Relaxed structures from a DFT study of Cu substituting for Si at the coincidence interface of tetragonal MoSi2(110) with O-terminated α-quartz SiO2(0001)

They can include metastable forms and reference structures, such as a clean host or a free molecule. Learned potentials proposed many of the starting structures, and made any amorphous part.

A slab (CuMo47O84Si128, net moment 1.7 μB), relaxed in r2SCAN with the first 48 atoms held:
260
Lattice="13.5521 0 0 6.7438 11.755 0 0 0 35.76" pbc="T T F"
Si 11.735 5.017 15.068
Si 16.52 6.663 15.313
Si 7.005 3.799 15.428
Si 12.997 10.16 15.391
Si 10.858 0.272 15.528
Si 2.146 1.629 15.549
O 11.549 3.495 15.582
Si 7.978 8.313 15.636
O 16.354 5.294 16.173
O 13.618 8.91 16.209
O 2.365 0.235 16.319
O 11.591 6.006 16.345
O 16.378 7.924 16.29
O 7.434 2.557 16.372
O 6.739 5.064 16.422
O 17.234 10.795 16.534
O 12.468 11.173 16.567
O 11.331 1.356 16.683
O 1.94 2.75 16.739
O 8.478 7.139 16.692
O 7.2 9.367 16.652
Si 11.523 3.014 17.177
Si 16.282 5.297 17.862
Si 13.972 9.064 17.891
Si 16.12 10.508 17.946
Si 11.7 5.409 17.984
Si 7.162 2.565 18.054
Si 7.144 5.148 18.103
Si 9.457 6.569 18.131
Si 7.121 10.484 18.069
Si 11.685 10.558 18.084
Mo 9.457 11.721 18.245
Si 2.705 2.8 18.276
Mo 13.926 4.008 18.313
Mo 7.139 7.89 18.349
Mo 16.287 7.909 18.286
Mo 18.447 11.67 18.331
Mo 7.171 0.005 18.384
Mo 4.936 3.928 18.43
Mo 9.439 3.941 18.351
Si 13.987 6.564 18.393
Mo 11.673 7.933 18.424
Si 9.317 1.348 18.528
Si 4.974 1.372 18.454
Si 4.962 6.47 18.463
Si 9.544 9.224 18.472
Si 18.451 9.164 18.571
Si 13.327 1.708 18.715
O 4.02 2.939 6.503
O 4.986 1.683 6.691
O 5.431 7.738 6.849
O 13.781 0.623 6.864
O 8.921 5.312 6.887
O 11.013 8.505 6.965
O 15.117 11.375 7.111
O 15.075 5.352 7.188
O 7.63 11.169 7.713
Si 4.435 2.478 7.997
O 8.367 6.204 8.113
O 17.597 9.545 8.066
O 11.453 7.615 8.236
O 15.634 4.368 8.334
Si 5.096 8.264 8.332
Si 9.088 4.777 8.404
O 16.238 9.176 8.43
Si 13.547 0.546 8.462
Si 10.58 8.976 8.452
Si 15.378 10.636 8.486
Si 14.603 5.573 8.723
O 5.469 3.343 8.87
O 3.417 1.703 8.966
O 8.163 3.586 8.966
O 9.078 8.89 8.961
O 12.121 0.211 9.079
O 10.518 4.704 9.111
O 6.398 8.838 9.107
O 13.123 5.209 9.181
O 11.346 10.196 9.183
O 4.348 7.209 9.312
O 14.044 10.126 9.267
O 14.308 1.578 9.437
O 16.228 11.611 9.483
O 15.198 6.77 9.617
Si 6.769 3.547 9.797
Si 7.784 8.754 9.907
Si 11.77 5.092 10.047
Si 2.24 1.773 10.06
Si 12.688 10.221 10.107
Si 10.925 0.048 10.151
Si 16.659 7.014 10.31
O 6.631 4.959 10.57
O 7.83 7.364 10.733
O 6.85 2.327 10.846
O 2.297 3.211 10.777
O 11.478 6.483 10.826
O 7.87 10.001 10.945
O 10.854 1.419 10.997
O 12.666 11.583 10.988
O 2.452 0.58 11.141
O 11.972 3.878 11.106
O 3.41 5.647 11.137
O 12.579 8.938 11.087
O 17.999 10.54 11.129
O 16.551 8.273 11.332
Si 7.288 6.074 11.529
Si 6.499 1.089 11.808
Si 2.72 4.364 11.816
Si 12.04 7.621 11.831
Si 11.324 2.639 11.918
Si 8.501 11.106 11.929
Si 17.298 9.471 12.123
O 8.596 5.429 12.244
O 14.879 4.825 12.5
O 7.882 0.681 12.562
O 6.134 6.498 12.577
O 13.292 7.013 12.644
O 10.003 3.185 12.689
O 3.797 3.754 12.845
O 10.804 8.069 12.796
O 7.252 11.659 12.805
O 5.363 1.561 12.874
O 12.453 2.073 12.941
O 9.652 10.469 12.881
O 16.197 10.279 13.005
O 18.445 8.818 13.079
Si 9.337 4.507 13.334
Si 14.186 5.938 13.437
Si 15.329 11.479 13.645
Si 13.248 0.925 13.744
Si 4.568 2.669 13.743
Si 5.539 7.471 13.714
Si 10.365 9.305 13.742
O 10.549 5.351 14.017
O 15.357 6.734 14.196
O 8.23 4.089 14.431
O 13.206 5.15 14.447
O 11.713 9.811 14.478
O 14.146 10.862 14.539
O 12.171 0.049 14.615
O 9.581 0.607 14.608
O 4.424 6.691 14.581
O 6.829 7.838 14.638
O 14.325 1.654 14.709
O 3.459 1.942 14.671
O 5.636 3.47 14.653
O 9.278 8.84 14.868
Mo 1.566 1.972 20.508
Si 8.338 3.292 20.509
Si 12.815 3.395 20.534
Si 6.065 4.569 20.542
Si 10.573 4.592 20.457
Si 15.077 4.618 20.506
Si 10.586 7.223 20.545
Si 15.122 7.237 20.525
Si 8.28 8.501 20.545
Si 12.828 8.548 20.523
Si 8.317 11.128 20.501
Si 12.836 11.111 20.514
Si 17.316 11.126 20.498
Si 8.298 0.643 20.618
Si 3.796 0.654 20.555
Mo 6.054 1.976 20.626
Mo 10.6 1.963 20.604
Si 3.814 3.318 20.575
Mo 3.801 5.922 20.622
Mo 8.319 5.917 20.554
Mo 12.839 5.935 20.571
Si 6.076 7.206 20.585
Si 17.304 8.513 20.626
Mo 6.064 9.821 20.627
Mo 10.553 9.837 20.637
Mo 15.094 9.821 20.626
Si 12.836 0.569 20.682
Mo 2.672 0.044 22.838
Si 4.948 1.336 22.807
Si 9.48 1.342 22.801
Si 13.992 1.354 22.828
Si 2.665 2.643 22.805
Si 7.188 2.633 22.83
Si 11.71 2.644 22.849
Mo 4.931 3.941 22.84
Mo 9.457 3.939 22.811
Mo 13.97 3.941 22.81
Si 7.2 5.255 22.799
Si 11.716 5.264 22.789
Si 16.225 5.255 22.843
Si 4.916 6.547 22.822
Si 9.428 6.548 22.779
Si 13.951 6.564 22.775
Mo 11.701 7.868 22.832
Si 9.442 9.174 22.811
Si 13.967 9.187 22.81
Si 18.489 9.175 22.837
Si 7.177 10.463 22.849
Si 11.7 10.479 22.842
Si 16.2 10.472 22.823
Mo 7.206 0.034 22.864
Mo 11.725 0.03 22.862
Mo 7.179 7.864 22.851
Mo 16.222 7.867 22.854
Si 8.331 3.303 25.048
Si 10.556 4.605 25.027
Si 15.111 7.247 25.045
Si 3.784 0.652 25.064
Si 8.324 0.695 25.132
Si 12.839 0.693 25.101
Mo 1.558 1.998 25.076
Mo 6.05 1.98 25.102
Mo 10.608 2.008 25.135
Si 3.811 3.295 25.142
Si 6.041 4.572 25.093
Si 15.087 4.607 25.114
Mo 3.796 5.883 25.086
Mo 8.316 5.889 25.061
Mo 12.851 5.922 25.065
Si 6.055 7.195 25.126
Si 10.586 7.221 25.069
Si 8.313 8.482 25.097
Si 12.819 8.527 25.101
Si 17.365 8.529 25.094
Mo 6.038 9.818 25.115
Mo 10.559 9.815 25.071
Mo 15.077 9.858 25.1
Si 8.296 11.118 25.103
Si 12.827 11.141 25.142
Si 17.352 11.135 25.119
Si 12.832 3.312 25.184
Si 13.956 1.534 27.249
Mo 9.474 3.966 27.239
Si 11.642 5.24 27.184
Mo 16.283 7.949 27.211
Mo 7.178 0.098 27.333
Mo 11.769 0.069 27.348
Si 4.866 1.182 27.302
Si 7.242 2.68 27.251
Si 7.128 5.192 27.302
Si 9.483 6.588 27.323
Si 14.021 6.691 27.278
Mo 7.18 7.76 27.277
Mo 11.731 7.808 27.285
Mo 9.335 11.714 27.278
Si 2.688 2.463 27.358
Mo 4.929 3.856 27.386
Mo 13.951 4.07 27.358
Si 16.263 5.466 27.393
Si 4.925 6.546 27.416
Si 9.503 9.121 27.356
Si 13.948 9.25 27.403
Si 7.232 10.216 27.368
Si 11.619 10.404 27.364
Si 16.203 10.633 27.365
Si 9.498 1.383 27.487
Mo 18.428 9.205 27.561
Mo 11.694 2.672 27.696
Si 0.391 0.075 29.065
Si 6.058 1.998 29.131
Si 2.646 3.943 29.102
Si 12.78 5.882 29.129
Si 8.354 5.794 29.193
Cu 15.524 9.387 29.161

A slab (CuMo47O84Si128, net moment 1.7 μB), relaxed in r2SCAN with the first 48 atoms held:
260
Lattice="13.5521 0 0 6.7438 11.755 0 0 0 35.76" pbc="T T F"
Si 11.735 5.017 15.068
Si 16.52 6.663 15.313
Si 7.005 3.799 15.428
Si 12.997 10.16 15.391
Si 10.858 0.272 15.528
Si 2.146 1.629 15.549
O 11.549 3.495 15.582
Si 7.978 8.313 15.636
O 16.354 5.294 16.173
O 13.618 8.91 16.209
O 2.365 0.235 16.319
O 11.591 6.006 16.345
O 16.378 7.924 16.29
O 7.434 2.557 16.372
O 6.739 5.064 16.422
O 17.234 10.795 16.534
O 12.468 11.173 16.567
O 11.331 1.356 16.683
O 1.94 2.75 16.739
O 8.478 7.139 16.692
O 7.2 9.367 16.652
Si 11.523 3.014 17.177
Si 16.282 5.297 17.862
Si 13.972 9.064 17.891
Si 16.12 10.508 17.946
Si 11.7 5.409 17.984
Si 7.162 2.565 18.054
Si 7.144 5.148 18.103
Si 9.457 6.569 18.131
Si 7.121 10.484 18.069
Si 11.685 10.558 18.084
Mo 9.457 11.721 18.245
Si 2.705 2.8 18.276
Mo 13.926 4.008 18.313
Mo 7.139 7.89 18.349
Mo 16.287 7.909 18.286
Mo 18.447 11.67 18.331
Mo 7.171 0.005 18.384
Mo 4.936 3.928 18.43
Mo 9.439 3.941 18.351
Si 13.987 6.564 18.393
Mo 11.673 7.933 18.424
Si 9.317 1.348 18.528
Si 4.974 1.372 18.454
Si 4.962 6.47 18.463
Si 9.544 9.224 18.472
Si 18.451 9.164 18.571
Si 13.327 1.708 18.715
O 4.018 2.94 6.504
O 4.985 1.685 6.689
O 5.43 7.736 6.85
O 13.776 0.626 6.862
O 8.919 5.312 6.888
O 11.012 8.504 6.966
O 15.115 11.375 7.111
O 15.073 5.351 7.187
O 7.625 11.17 7.707
Si 4.434 2.478 7.996
O 8.365 6.204 8.114
O 17.596 9.544 8.065
O 11.451 7.614 8.237
O 15.633 4.367 8.333
Si 5.095 8.264 8.332
Si 9.086 4.777 8.404
O 16.237 9.175 8.429
Si 13.546 0.547 8.46
Si 10.58 8.975 8.452
Si 15.377 10.635 8.485
Si 14.602 5.572 8.723
O 5.468 3.342 8.87
O 3.418 1.701 8.967
O 8.162 3.585 8.966
O 9.077 8.892 8.961
O 12.121 0.211 9.08
O 10.516 4.704 9.112
O 6.398 8.837 9.105
O 13.123 5.208 9.182
O 11.347 10.196 9.182
O 4.348 7.21 9.313
O 14.044 10.124 9.267
O 14.309 1.576 9.435
O 16.227 11.61 9.482
O 15.198 6.769 9.616
Si 6.768 3.547 9.797
Si 7.783 8.754 9.907
Si 11.769 5.091 10.047
Si 2.24 1.771 10.06
Si 12.688 10.221 10.106
Si 10.925 0.047 10.151
Si 16.658 7.014 10.31
O 6.631 4.96 10.569
O 7.83 7.363 10.732
O 6.849 2.327 10.848
O 2.297 3.21 10.776
O 11.477 6.482 10.827
O 7.869 10 10.946
O 10.853 1.418 10.999
O 12.667 11.582 10.987
O 2.452 0.578 11.14
O 11.971 3.877 11.105
O 3.409 5.647 11.136
O 12.579 8.937 11.087
O 17.998 10.538 11.128
O 16.55 8.272 11.333
Si 7.287 6.074 11.529
Si 6.498 1.088 11.808
Si 2.72 4.363 11.815
Si 12.04 7.62 11.831
Si 11.323 2.638 11.919
Si 8.499 11.106 11.929
Si 17.296 9.47 12.123
O 8.595 5.43 12.245
O 14.88 4.823 12.501
O 7.882 0.681 12.562
O 6.133 6.5 12.575
O 13.293 7.012 12.643
O 10.001 3.185 12.688
O 3.799 3.753 12.843
O 10.804 8.07 12.796
O 7.25 11.661 12.803
O 5.362 1.558 12.875
O 12.451 2.074 12.943
O 9.649 10.469 12.883
O 16.196 10.279 13.005
O 18.443 8.818 13.079
Si 9.337 4.508 13.334
Si 14.187 5.938 13.437
Si 15.329 11.479 13.646
Si 13.248 0.925 13.744
Si 4.568 2.669 13.742
Si 5.538 7.472 13.714
Si 10.365 9.305 13.743
O 10.549 5.351 14.017
O 15.357 6.734 14.196
O 8.23 4.089 14.431
O 13.206 5.15 14.447
O 11.713 9.812 14.478
O 14.146 10.862 14.54
O 12.171 0.048 14.615
O 9.581 0.608 14.608
O 4.424 6.691 14.582
O 6.829 7.838 14.638
O 14.325 1.653 14.709
O 3.458 1.943 14.671
O 5.637 3.469 14.653
O 9.279 8.839 14.87
Mo 1.566 1.971 20.507
Si 8.335 3.291 20.51
Si 12.815 3.395 20.534
Si 6.065 4.568 20.543
Si 10.57 4.591 20.459
Si 15.076 4.617 20.505
Si 10.584 7.221 20.543
Si 15.121 7.236 20.524
Si 8.28 8.501 20.546
Si 12.826 8.547 20.521
Si 8.318 11.128 20.504
Si 12.834 11.111 20.514
Si 17.316 11.127 20.495
Si 8.296 0.643 20.618
Si 3.797 0.654 20.559
Mo 6.053 1.973 20.63
Mo 10.599 1.962 20.603
Si 3.815 3.316 20.578
Mo 3.802 5.922 20.62
Mo 8.318 5.917 20.555
Mo 12.838 5.933 20.57
Si 6.076 7.205 20.586
Si 17.303 8.511 20.626
Mo 6.064 9.821 20.627
Mo 10.552 9.837 20.639
Mo 15.092 9.822 20.619
Si 12.837 0.567 20.677
Mo 2.673 0.042 22.846
Si 4.947 1.334 22.819
Si 9.477 1.345 22.799
Si 13.993 1.353 22.82
Si 2.666 2.643 22.809
Si 7.185 2.634 22.843
Si 11.708 2.645 22.845
Mo 4.931 3.933 22.843
Mo 9.452 3.938 22.814
Mo 13.969 3.941 22.812
Si 7.196 5.255 22.801
Si 11.714 5.262 22.787
Si 16.221 5.254 22.833
Si 4.915 6.547 22.825
Si 9.423 6.546 22.78
Si 13.953 6.564 22.777
Mo 7.181 7.867 22.85
Mo 11.699 7.866 22.83
Si 9.442 9.173 22.816
Si 13.967 9.183 22.797
Si 18.489 9.174 22.836
Si 11.696 10.48 22.846
Si 16.202 10.472 22.804
Mo 7.205 0.031 22.871
Mo 11.727 0.032 22.854
Mo 16.216 7.872 22.851
Si 7.179 10.461 22.853
Si 10.544 4.602 25.025
Mo 3.813 5.908 25.025
Si 3.789 0.658 25.094
Si 8.318 0.7 25.132
Si 12.844 0.693 25.093
Mo 1.552 1.991 25.07
Mo 6.047 1.98 25.122
Mo 10.606 2.016 25.133
Si 8.314 3.304 25.076
Si 6.026 4.576 25.092
Si 15.099 4.613 25.134
Mo 8.311 5.893 25.068
Mo 12.848 5.919 25.065
Si 6.04 7.192 25.122
Si 10.586 7.216 25.067
Si 15.134 7.238 25.065
Si 8.305 8.481 25.102
Si 12.816 8.519 25.07
Si 17.372 8.531 25.106
Mo 6.032 9.819 25.123
Mo 10.558 9.812 25.083
Mo 15.084 9.853 25.081
Si 8.299 11.117 25.11
Si 17.36 11.15 25.078
Si 3.802 3.315 25.156
Si 12.838 3.312 25.172
Si 12.821 11.144 25.152
Si 11.637 5.227 27.166
Si 14.06 6.633 27.242
Mo 7.217 0.047 27.34
Mo 11.77 0.093 27.328
Si 13.968 1.521 27.251
Si 2.669 2.495 27.317
Si 7.221 2.656 27.323
Mo 9.454 3.984 27.252
Si 7.087 5.173 27.291
Si 9.466 6.594 27.309
Mo 7.15 7.743 27.285
Mo 11.758 7.784 27.288
Mo 16.216 8.139 27.286
Si 13.881 9.267 27.283
Si 16.237 10.699 27.252
Mo 9.336 11.712 27.297
Si 4.883 1.174 27.382
Mo 4.86 3.859 27.422
Mo 13.932 4.043 27.39
Cu 16.24 5.578 27.406
Si 4.83 6.559 27.385
Si 9.503 9.109 27.364
Si 7.212 10.209 27.35
Si 11.603 10.396 27.399
Si 9.49 1.418 27.484
Mo 18.407 9.187 27.63
Mo 11.697 2.675 27.668
Si 2.729 4.038 29.013
Si 0.376 0.051 29.059
Si 12.751 5.915 29.106
Si 5.995 2.082 29.217
Si 8.309 5.824 29.175
Si 15.318 9.669 29.182

A slab (CuMo47O84Si128, net moment 1.7 μB), relaxed in r2SCAN with the first 48 atoms held:
260
Lattice="13.5521 0 0 6.7438 11.755 0 0 0 35.76" pbc="T T F"
Si 11.735 5.017 15.068
Si 16.52 6.663 15.313
Si 7.005 3.799 15.428
Si 12.997 10.16 15.391
Si 10.858 0.272 15.528
Si 2.146 1.629 15.549
O 11.549 3.495 15.582
Si 7.978 8.313 15.636
O 16.354 5.294 16.173
O 13.618 8.91 16.209
O 2.365 0.235 16.319
O 11.591 6.006 16.345
O 16.378 7.924 16.29
O 7.434 2.557 16.372
O 6.739 5.064 16.422
O 17.234 10.795 16.534
O 12.468 11.173 16.567
O 11.331 1.356 16.683
O 1.94 2.75 16.739
O 8.478 7.139 16.692
O 7.2 9.367 16.652
Si 11.523 3.014 17.177
Si 16.282 5.297 17.862
Si 13.972 9.064 17.891
Si 16.12 10.508 17.946
Si 11.7 5.409 17.984
Si 7.162 2.565 18.054
Si 7.144 5.148 18.103
Si 9.457 6.569 18.131
Si 7.121 10.484 18.069
Si 11.685 10.558 18.084
Mo 9.457 11.721 18.245
Si 2.705 2.8 18.276
Mo 13.926 4.008 18.313
Mo 7.139 7.89 18.349
Mo 16.287 7.909 18.286
Mo 18.447 11.67 18.331
Mo 7.171 0.005 18.384
Mo 4.936 3.928 18.43
Mo 9.439 3.941 18.351
Si 13.987 6.564 18.393
Mo 11.673 7.933 18.424
Si 9.317 1.348 18.528
Si 4.974 1.372 18.454
Si 4.962 6.47 18.463
Si 9.544 9.224 18.472
Si 18.451 9.164 18.571
Si 13.327 1.708 18.715
O 4.019 2.938 6.503
O 4.986 1.682 6.691
O 5.431 7.737 6.85
O 13.778 0.621 6.862
O 8.919 5.31 6.886
O 11.011 8.503 6.965
O 15.111 11.372 7.11
O 15.073 5.351 7.187
O 7.626 11.167 7.711
Si 4.434 2.477 7.997
O 8.366 6.203 8.112
O 17.595 9.543 8.064
O 11.451 7.614 8.236
O 15.632 4.367 8.333
Si 5.094 8.263 8.332
Si 9.086 4.776 8.403
O 16.236 9.175 8.43
Si 13.546 0.545 8.46
Si 10.579 8.975 8.452
Si 15.376 10.635 8.485
Si 14.601 5.572 8.722
O 5.467 3.341 8.87
O 3.417 1.7 8.966
O 8.161 3.585 8.966
O 9.077 8.89 8.961
O 12.12 0.212 9.079
O 10.516 4.703 9.111
O 6.397 8.836 9.107
O 13.121 5.208 9.18
O 11.346 10.196 9.181
O 4.347 7.209 9.312
O 14.044 10.124 9.269
O 14.308 1.577 9.434
O 16.227 11.611 9.479
O 15.197 6.768 9.616
Si 6.767 3.546 9.797
Si 7.783 8.753 9.907
Si 11.769 5.09 10.046
Si 2.239 1.771 10.059
Si 12.687 10.22 10.106
Si 10.924 0.046 10.15
Si 16.658 7.013 10.31
O 6.63 4.957 10.571
O 7.83 7.361 10.732
O 6.849 2.324 10.846
O 2.297 3.21 10.776
O 11.476 6.48 10.827
O 7.869 9.999 10.947
O 10.852 1.416 10.999
O 12.665 11.58 10.989
O 2.45 0.578 11.14
O 11.971 3.876 11.104
O 3.409 5.646 11.136
O 12.577 8.935 11.086
O 17.997 10.537 11.127
O 16.549 8.271 11.333
Si 7.288 6.072 11.529
Si 6.498 1.087 11.808
Si 2.72 4.362 11.815
Si 12.04 7.619 11.831
Si 11.324 2.637 11.918
Si 8.5 11.105 11.93
Si 17.296 9.469 12.122
O 8.595 5.428 12.245
O 14.88 4.823 12.501
O 7.883 0.68 12.561
O 6.134 6.498 12.577
O 13.293 7.011 12.642
O 10.002 3.184 12.689
O 3.799 3.752 12.842
O 10.804 8.068 12.797
O 7.252 11.658 12.806
O 5.363 1.558 12.876
O 12.453 2.072 12.941
O 9.652 10.468 12.881
O 16.198 10.278 13.007
O 18.445 8.817 13.077
Si 9.337 4.507 13.334
Si 14.187 5.937 13.437
Si 15.329 11.478 13.646
Si 13.248 0.924 13.744
Si 4.569 2.668 13.743
Si 5.539 7.471 13.714
Si 10.365 9.304 13.742
O 10.549 5.351 14.017
O 15.357 6.734 14.197
O 8.23 4.088 14.431
O 13.206 5.15 14.447
O 11.713 9.811 14.478
O 14.146 10.862 14.539
O 12.171 0.048 14.615
O 9.581 0.607 14.608
O 4.424 6.691 14.581
O 6.829 7.838 14.638
O 14.325 1.653 14.709
O 3.458 1.942 14.671
O 5.636 3.469 14.653
O 9.278 8.84 14.869
Mo 1.568 1.972 20.506
Si 8.338 3.294 20.519
Si 12.81 3.397 20.525
Si 6.069 4.569 20.543
Si 10.566 4.592 20.464
Si 15.078 4.617 20.501
Si 10.58 7.219 20.542
Si 15.122 7.234 20.527
Si 8.279 8.5 20.548
Si 12.827 8.546 20.517
Si 8.319 11.128 20.509
Si 12.835 11.111 20.512
Si 17.317 11.125 20.496
Si 8.298 0.644 20.613
Si 3.798 0.656 20.556
Mo 6.054 1.978 20.631
Mo 10.598 1.962 20.595
Si 3.817 3.317 20.579
Mo 3.805 5.92 20.626
Mo 8.315 5.918 20.557
Mo 12.837 5.933 20.571
Si 6.077 7.204 20.592
Si 17.305 8.509 20.632
Mo 6.065 9.815 20.628
Mo 10.552 9.838 20.636
Mo 15.094 9.819 20.615
Si 12.836 0.562 20.671
Mo 2.675 0.045 22.842
Mo 11.732 0.023 22.843
Si 4.951 1.334 22.821
Si 9.479 1.348 22.8
Si 13.985 1.348 22.804
Si 2.663 2.636 22.812
Si 7.197 2.637 22.849
Si 11.703 2.646 22.827
Mo 4.933 3.944 22.849
Mo 9.451 3.944 22.824
Mo 13.966 3.936 22.794
Si 7.201 5.253 22.819
Si 11.697 5.258 22.805
Si 16.225 5.26 22.832
Si 4.917 6.548 22.837
Si 9.42 6.541 22.789
Si 13.948 6.562 22.782
Mo 11.691 7.867 22.817
Si 9.438 9.175 22.815
Si 13.969 9.178 22.784
Si 11.698 10.485 22.835
Si 16.203 10.467 22.794
Mo 7.208 0.031 22.855
Mo 7.178 7.862 22.862
Mo 16.222 7.859 22.863
Si 18.489 9.168 22.85
Si 7.182 10.461 22.852
Si 15.079 4.621 25.04
Mo 12.836 5.915 25.036
Si 10.569 7.216 25.05
Si 12.807 8.511 25.026
Si 17.362 11.141 25.045
Si 3.804 0.669 25.124
Si 8.342 0.684 25.1
Si 12.845 0.7 25.11
Mo 1.533 1.996 25.053
Mo 6.063 1.974 25.112
Mo 10.595 1.995 25.073
Si 3.831 3.301 25.099
Si 8.322 3.308 25.122
Si 12.807 3.291 25.123
Si 6.03 4.582 25.122
Si 10.575 4.588 25.125
Mo 3.782 5.893 25.11
Mo 8.305 5.891 25.099
Si 15.087 7.233 25.094
Si 8.309 8.495 25.107
Si 17.343 8.512 25.136
Mo 6.037 9.815 25.119
Mo 10.566 9.832 25.064
Mo 15.089 9.829 25.069
Si 8.307 11.124 25.114
Si 12.847 11.132 25.123
Si 6.049 7.2 25.153
Si 2.575 2.627 27.145
Mo 11.701 7.868 27.181
Si 13.878 9.179 27.226
Si 16.318 10.582 27.224
Mo 2.707 0.02 27.301
Mo 11.771 0.024 27.312
Si 9.525 1.401 27.321
Mo 9.442 3.995 27.333
Mo 13.931 4.003 27.254
Si 9.501 6.64 27.336
Si 13.883 6.573 27.312
Mo 7.174 7.826 27.308
Mo 16.174 7.989 27.323
Si 9.484 9.184 27.335
Mo 14.07 11.724 27.305
Si 5.151 1.187 27.405
Si 13.999 1.235 27.45
Si 7.189 2.612 27.384
Mo 4.841 3.897 27.36
Si 7.07 5.193 27.355
Si 11.709 5.336 27.388
Si 16.167 5.416 27.395
Si 7.211 10.41 27.445
Si 11.669 10.417 27.355
Si 4.853 6.513 27.497
Mo 18.511 9.144 27.529
Mo 11.735 2.749 27.753
Si 3.702 1.866 29.055
Cu 2.462 3.824 29.11
Si 15.225 9.723 29.103
Si 8.343 5.861 29.177
Si 13.962 2.726 29.416
Si 12.361 1.094 29.554
